First-principles data

Task: estimate the r²SCAN+DMFT at 600 K with a fixed double counting, paramagnetic result for Mo3Fe2C (P4_132) (double counting: fixed, bands: r2scan, kelvin: 600).
Answer: paramagnetic DMFT band gap 0.0 eV, maximum persistent local magnetic moment along one axis in the paramagnetic state (DMFT) 1.11 μB and largest equal-time local moment along one axis in DMFT 2.14 μB

Task: estimate the r²SCAN+U result for ScCrF5 (P-1).
Answer: calculated electronic band gap 2.69 eV